With r2SCAN, we obtain for the (110) face of MgTa₂O₆ [P4₂/mnm, tetragonal] (2 O termination above O) a surface energy of 1.2 J/m2.